Al3B4N7 (Cm) / DFT (LDA) (remark: doubtful: it includes the strain energy of another functional's geometry) / E$_{form}$ -1.15 eV/atom